First-principles data

Formula; Symmetry; System; Method; Electronic DOS in a window of about ±0.2 eV centered on the Fermi energy [states/eV per atom]; Mean Fermi velocity ⟨v_F⟩ [10⁵ m/s]
LiZrPt2; Fm-3m, cubic; P = 2 GPa; PBE; 0.471; 7.529